- Bi3PdCa (space group Amm2): r2SCAN+rVV10 Pd NQCC (absolute value) 4.13 MHz, highest Pd NQR frequency 1.16 MHz
- CaMnO3 (calcium manganese oxide) (space group Cmcm): r2SCAN+U Mn NQCC (absolute value) 27.0 MHz, highest Mn NQR frequency 7.34 MHz
- BiRb2HBr6 (space group Cm): r2SCAN+rVV10 Bi NQCC (absolute value) 62.0 MHz, highest Bi NQR frequency 10.3 MHz, electric field gradient Vzz at H 0.66 ×10²¹ V/m², asymmetry parameter η of the H EFG tensor 0.01, H NQCC (absolute value) 0.046 MHz, highest H NQR frequency 0.034 MHz
- Nb2NiSe4S2 (space group C2/m): r2SCAN+rVV10 Nb NQCC (absolute value) 29.9 MHz, highest Nb NQR frequency 4.69 MHz, electric field gradient Vzz at S -6.55 ×10²¹ V/m², asymmetry parameter η of the S EFG tensor 0.81, S NQCC (absolute value) 11.0 MHz, highest S NQR frequency 6.07 MHz
- GaZrIr2 (space group I4/mmm): DFT (r2SCAN) Ga NQCC (absolute value) 5.34 MHz, highest Ga NQR frequency 2.67 MHz
- Ga2Sr8Ge (space group C2/m): DFT (r2SCAN) Ge NQCC (absolute value) 18.4 MHz, highest Ge NQR frequency 3.07 MHz
- CuLi3Na2O4 (space group C2/m): DFT (r2SCAN) Cu NQCC (absolute value) 42.0 MHz, highest Cu NQR frequency 21.0 MHz, electric field gradient Vzz at O 11.6 ×10²¹ V/m², asymmetry parameter η of the O EFG tensor 0.39, O NQCC (absolute value) 7.18 MHz, highest O NQR frequency 2.09 MHz
- LiVO(AsO4) (space group Pnma): r2SCAN+U V NQCC (absolute value) 9.27 MHz, highest V NQR frequency 1.97 MHz, electric field gradient Vzz at As 1.64 ×10²¹ V/m², asymmetry parameter η of the As EFG tensor 0.21, As NQCC (absolute value) 12.4 MHz, highest As NQR frequency 6.23 MHz
- BiGaMg6 (space group Amm2): DFT (r2SCAN) Bi NQCC (absolute value) 82.3 MHz, highest Bi NQR frequency 13.0 MHz
- Mo2InLaO8 (space group P-3m1): r2SCAN+U In NQCC (absolute value) 83.8 MHz, highest In NQR frequency 14.0 MHz, electric field gradient Vzz at Mo 0.121 ×10²¹ V/m², asymmetry parameter η of the Mo EFG tensor 0.00, Mo NQCC (absolute value) 0.064 MHz, highest Mo NQR frequency 0.019 MHz
- Pt5LaCaGe2 (space group P4/mmm): DFT (r2SCAN) Ge NQCC (absolute value) 20.0 MHz, highest Ge NQR frequency 3.34 MHz
- RbVO9S2 (space group P2_12_12_1): DFT (r2SCAN) V NQCC (absolute value) 3.50 MHz, highest V NQR frequency 0.678 MHz
- SrGe2F6 (space group C2/m): r2SCAN+rVV10 Ge NQCC (absolute value) 84.5 MHz, highest Ge NQR frequency 14.0 MHz
- AlNiTa (space group Imma): DFT (r2SCAN) Ni NQCC (absolute value) 7.54 MHz, highest Ni NQR frequency 4.24 MHz, electric field gradient Vzz at Al -0.57 ×10²¹ V/m², asymmetry parameter η of the Al EFG tensor 0.90, Al NQCC (absolute value) 2.00 MHz, highest Al NQR frequency 0.538 MHz
- AuZr2Hf (space group P4/mmm): DFT (r2SCAN) Zr NQCC (absolute value) 1.13 MHz, highest Zr NQR frequency 0.340 MHz
- GaPd2CaGe (space group P4/nmm): DFT (r2SCAN) Ga NQCC (absolute value) 12.9 MHz, highest Ga NQR frequency 6.44 MHz, electric field gradient Vzz at Ge -1.36 ×10²¹ V/m², asymmetry parameter η of the Ge EFG tensor 0.00, Ge NQCC (absolute value) 6.44 MHz, highest Ge NQR frequency 1.07 MHz
- Al2Pt9Sb (space group P4/mmm): DFT (r2SCAN) Sb NQCC (absolute value) 79.7 MHz, highest Sb NQR frequency 23.9 MHz
- GaPtLaCa (space group Amm2): DFT (r2SCAN) La NQCC (absolute value) 38.6 MHz, highest La NQR frequency 7.97 MHz, electric field gradient Vzz at Ga -5.67 ×10²¹ V/m², asymmetry parameter η of the Ga EFG tensor 0.55, Ga NQCC (absolute value) 23.5 MHz, highest Ga NQR frequency 12.3 MHz
- MoCeBa2O6 (space group I4/m): r2SCAN+U Mo NQCC (absolute value) 5.04 MHz, highest Mo NQR frequency 1.51 MHz
- ordered Zr0.5Ti0.5Rh (space group P4/mmm): DFT (r2SCAN) Ti NQCC (absolute value) 5.85 MHz, highest Ti NQR frequency 1.25 MHz, electric field gradient Vzz at Rh -4.11 ×10²¹ V/m², asymmetry parameter η of the Rh EFG tensor 0.00
- NiPt3Ga (space group Cmcm): DFT (r2SCAN) Ga NQCC (absolute value) 8.74 MHz, highest Ga NQR frequency 4.52 MHz
- Ga2MgLa (space group Pnma): DFT (r2SCAN) Mg NQCC (absolute value) 2.92 MHz, highest Mg NQR frequency 0.824 MHz
- Y8CoZn2 (space group C2/m): DFT (r2SCAN) Zn NQCC (absolute value) 12.4 MHz, highest Zn NQR frequency 3.51 MHz
- GaMn6HfGe5 (space group P6mm): DFT (r2SCAN) Ga NQCC (absolute value) 4.90 MHz, highest Ga NQR frequency 2.45 MHz